Calculated properties

According to DFT (r2SCAN), orthorhombic barium yttrium oxide in Cmcm has a calculated width of the largest electronic gap close to E$_F$ of 3.427 eV and a calculated energy separation between the highest filled and lowest empty states of 3.427 eV.
At the DFT (r2SCAN) level, trigonal Si$_4$GeSn$_3$ in P3m1 shows an electronic density of states near the Fermi level (within about 0.4 eV) of 0.035 states/eV per atom.
At the DFT (PBEsol) level, neutral V$_{Al}$ in tetragonal SrAl$_2$Te$_4$ in I422 (28-atom cell, from the pure elements) shows an E$_f$ of 3.01 eV.
At the DFT (r2SCAN) level, Si substituting for C in Ti3AlC in Cmcm (1 in 6) shows an electronic density of states near the Fermi level (within about 0.4 eV) of 0.627 states/eV per atom.
According to DFT (r2SCAN), orthorhombic Ti$_3$NbRu$_3$Co in Amm2 has an a of 3.078 Å, a lattice parameter b of 8.700 Å and a lattice parameter c of 8.693 Å.
At the DFT (PBEsol) level, Fe$_{Mn}$ in monoclinic RaMn$_2$O$_3$ in C2/m (1 in 12) shows a net magnetic moment of the simulation cell (spin only) of 1 Bohr magnetons and a highest spin magnetic moment among all atomic sites of 3.853 Bohr magnetons.
According to DFT-LDA, H$_{O}$ (next to 1 Cu) in orthorhombic dicalcium cuprate in Immm (16.7% H) (remark: doubtful: the average over energy may be far from the value at the Fermi level itself, and can even change the other way) has an electronic density of states near the Fermi level (within about 0.4 eV) of 0.242 states/eV per atom.
According to DFT (PBEsol), Ge$_{Sb}$ in Th3P4-type U$_3$Sb$_4$ (12.5% Ge) has an a of 8.873 Å, an average nearest-neighbor distance at the 9-coordinate dopant site of 3.107 Å and a relative change in mean atomic volume of -2.684 %.